crystal	symmetry	case	method	result
monoclinic Pd5B2	C2/c	(1 0 0)-oriented surface	RPBE	hydrogen adsorption energy calculated with the RPBE functional 0.06 eV
monoclinic SrMg9Cu3	C2/m	(0 1 0)-oriented surface	RPBE	hydrogen adsorption energy calculated with the RPBE functional -0.21 eV
tetragonal CeNi2Si2	I4/mmm	(1 0 3)-oriented surface	RPBE	hydrogen adsorption energy calculated with the RPBE functional -0.351 eV; adsorption energy of CO calculated with the RPBE functional -1.16 eV; ΔE(*H) − ΔE(*CO) (GGA-RPBE) 0.81 eV
monoclinic YHf2N3	C2/m	slab: large	RPBE	hydrogen adsorption energy calculated with the RPBE functional -0.461 eV
tetragonal Hf2SiAs3	P-4m2	(0 0 1)-oriented surface	RPBE	hydrogen adsorption energy calculated with the RPBE functional -0.301 eV; adsorption energy of CO calculated with the RPBE functional -0.42 eV; ΔE(*H) − ΔE(*CO) (GGA-RPBE) 0.11 eV
Cu2Sb-type manganese aluminum germanide	P4/nmm	(0 0 1)-oriented surface	RPBE	hydrogen adsorption energy calculated with the RPBE functional -0.25 eV
monoclinic Sc3SbTe3	P21/m	(0 0 1)-oriented surface	RPBE	hydrogen adsorption energy calculated with the RPBE functional 0.72 eV; adsorption energy of OH calculated with the RPBE functional -0.16 eV; ΔE(*H) − ΔE(*OH) (GGA-RPBE) 0.87 eV
MgHf4N5	I4/m	(001) surface	RPBE	hydrogen adsorption energy calculated with the RPBE functional -0.33 eV